First-principles data

Compound & Case & Method & Remark & Bader charge of C (ground state) [e] & Bader charge of C (with the core hole, counting its charge) [e] & Adsorbate's gain of Bader electrons with the core hole (which overstates the charge transfer) \\
\hline
amorphous SiO2 with 4.1 OH per nm² & C atom (in a molecule with no bond to the surface; bonded to 2 C and N) of intact adsorbed aniline, coverage 0.69 per nm² & r²SCAN on r²SCAN+rVV10 geometries & one small patch, and a learned potential made the glass; the surface is metastable, as it has a lower form & 0.24 & -0.85 & 0.08 \\